Calculated properties

HSE12s predicts that SrCr2Sb2 (space group P-3m1) has a density of states within about 0.2 eV of the Fermi level of 0.246 states/eV per atom, a spin polarisation near the Fermi level of 100 %, a shear modulus (Hill average) of 20.23 GPa, a Young's modulus (Hill average) of 52.73 GPa, an elastic constant C11 of 73.66 GPa and an elastic constant C12 of 34.87 GPa.

r2SCAN+D3(BJ)-ATM predicts that AgCuZn2 (space group I4/mmm) has a density of states within about 0.2 eV of the Fermi level of 0.241 states/eV per atom, a mean Fermi velocity of 14.09 10⁵ m/s, a Drude plasma energy (mean over directions) of 9.694 eV, a Drude plasma energy (in the basal plane) of 9.574 eV, a Drude plasma energy (along c) of 9.928 eV and a resistivity times mean free path, ρλ (mean over directions) of 7.582 10⁻¹⁶ Ω m².

LDA gives MoPAs (space group Cmc21) (under biaxial strain of -0.75% in the (001) plane) a density of states within about 0.2 eV of the Fermi level of 0.166 states/eV per atom, an energy relative to the unstrained cell of 1.961 meV/atom and a mean in-plane stress, positive in tension of -2.693 GPa.

MS-B86bl predicts that Rh2NiGe (space group P4/mmm) has a density of states within about 0.2 eV of the Fermi level of 0.919 states/eV per atom and a mean Fermi velocity of 2.953 10⁵ m/s.

HSE06 predicts that Rh3Sb (space group P63/mmc) has a density of states within about 0.2 eV of the Fermi level of 0.566 states/eV per atom.

HSE12 predicts that PdAl2 (space group Fm-3m) (+6.75% shear strain between [110] and [001]) has a density of states within about 0.2 eV of the Fermi level of 0.309 states/eV per atom, a mean Fermi velocity of 12.89 10⁵ m/s, an energy relative to the unstrained cell of 11.27 meV/atom and a shear stress of 3.076 GPa.

PBEsol gives NbCoPd (space group Imm2) a density of states within about 0.2 eV of the Fermi level of 0.692 states/eV per atom, a mean Fermi velocity of 2.963 10⁵ m/s, a shear modulus (Hill average) of 56.56 GPa, a Young's modulus (Hill average) of 155.9 GPa, a Poisson's ratio (Hill average) of 0.378 and a longitudinal speed of sound in a polycrystal of 5.341 km/s.

SG4 gives IrPtNiSi3 (space group R3m) a density of states within about 0.2 eV of the Fermi level of 0.526 states/eV per atom.

LDA predicts that Rb3AuO (space group Pm-3m) (in the K3AuO lattice) has a density of states within about 0.2 eV of the Fermi level of 0.453 states/eV per atom.

PBEsol predicts that Ba2ZrNbO6 (space group Fm-3m) (at 4 GPa) has a density of states within about 0.2 eV of the Fermi level of 0.200 states/eV per atom.

LDA gives Ge2Sn (space group I41/amd) a density of states within about 0.2 eV of the Fermi level of 0.092 states/eV per atom.

r2SCAN gives LaGa6Si (space group P4/mmm) (in the LaGa6Al lattice) (remark: doubtful) a density of states within about 0.2 eV of the Fermi level of 0.359 states/eV per atom.

r2SCAN predicts that Mn2CoZn (space group P4mm) has a density of states within about 0.2 eV of the Fermi level of 0.745 states/eV per atom, a mean Fermi velocity of 2.686 10⁵ m/s, a spin polarisation near the Fermi level of -49.47 % and a largest spin moment on one atom of 3.960 μB.

HSEsol gives MoMnFeAl (space group P4mm) a density of states within about 0.2 eV of the Fermi level of 0.199 states/eV per atom, a mean Fermi velocity of 3.991 10⁵ m/s, a shear modulus (Hill average) of 163.7 GPa, a Young's modulus (Hill average) of 403.1 GPa, an elastic constant C11 of 500.6 GPa and an elastic constant C12 of 143.8 GPa.

PBEsol predicts that CuInAg (space group P21/m) (in the CuInSn lattice) has a density of states within about 0.2 eV of the Fermi level of 0.356 states/eV per atom, a Drude plasma energy (mean over directions) of 6.977 eV and a resistivity times mean free path, ρλ (mean over directions) of 10.61 10⁻¹⁶ Ω m².

r2SCAN gives PbGe2 (space group I41/amd) (in the SnGe2 lattice) a density of states within about 0.2 eV of the Fermi level of 0.110 states/eV per atom.

HSE06 predicts that AuGa2 (space group C2/c) (in the AuSn2 lattice) has a density of states within about 0.2 eV of the Fermi level of 0.350 states/eV per atom.

WC predicts that NiCo2Al3 (space group P4/mmm) has a density of states within about 0.2 eV of the Fermi level of 0.580 states/eV per atom.

SOGGA gives Ti5Cu (space group Cmmm) a density of states within about 0.2 eV of the Fermi level of 1.565 states/eV per atom.

rev-vdW-DF2 gives TaGe2 (space group I4/mmm) a density of states within about 0.2 eV of the Fermi level of 0.282 states/eV per atom and a mean Fermi velocity of 7.761 10⁵ m/s.

r2SCAN-L gives ZrNi6Al (space group P4/mmm) (under biaxial strain of -1.5% in the (110) plane) a density of states within about 0.2 eV of the Fermi level of 0.702 states/eV per atom.

r2SCAN+D3(BJ)-ATM gives InTiZnGa (space group Pmmm) a density of states within about 0.2 eV of the Fermi level of 0.282 states/eV per atom and a mean Fermi velocity of 6.826 10⁵ m/s.

LDA gives InAl2P2Sb (space group P3m1) a density of states within about 0.2 eV of the Fermi level of 0.155 states/eV per atom.

optB88-vdW predicts that Cu7Te (space group Fm-3m) (in the Pd7Te lattice) has a density of states within about 0.2 eV of the Fermi level of 0.366 states/eV per atom.

r2SCAN predicts that Pt7Ni2 (space group P-31m) has a density of states within about 0.2 eV of the Fermi level of 0.872 states/eV per atom, a spin polarisation near the Fermi level of -27.27 % and a largest spin moment on one atom of 1.226 μB.

WC gives Zr2Pt3Al (space group R-3m) a density of states within about 0.2 eV of the Fermi level of 1.093 states/eV per atom.

r2SCAN+D3(BJ)-ATM+SOC predicts that GaGe2Sb (space group I-42d) has a density of states within about 0.2 eV of the Fermi level of 0.013 states/eV per atom.

rSCAN predicts that CoN (space group F-43m) has a density of states within about 0.2 eV of the Fermi level of 0.695 states/eV per atom and a mean Fermi velocity of 5.195 10⁵ m/s.

r2SCAN+SOC gives MgRhPdGa (space group F-43m) a density of states within about 0.2 eV of the Fermi level of 0.419 states/eV per atom and a mean Fermi velocity of 5.341 10⁵ m/s.

vdW-DF-cx predicts that RuCu3Ni2 (space group P3m1) has a density of states within about 0.2 eV of the Fermi level of 1.223 states/eV per atom, a spin polarisation near the Fermi level of -43.73 % and a largest spin moment on one atom of 0.518 μB.

PBEsol predicts that MgZr3 (space group I4/mmm) (under biaxial strain of -0.75% in the (001) plane) (remark: doubtful: the average over energy may be far from the value at the Fermi level itself, and can even change the other way) has a density of states within about 0.2 eV of the Fermi level of 0.764 states/eV per atom.

PBEsol gives Ti2Nb4N3 (space group Cm) a density of states within about 0.2 eV of the Fermi level of 0.369 states/eV per atom, a shear modulus (Hill average) of 130.7 GPa, a Young's modulus (Hill average) of 335.2 GPa, a Poisson's ratio (Hill average) of 0.283, a longitudinal speed of sound in a polycrystal of 7.649 km/s and a transverse speed of sound in a polycrystal of 4.211 km/s.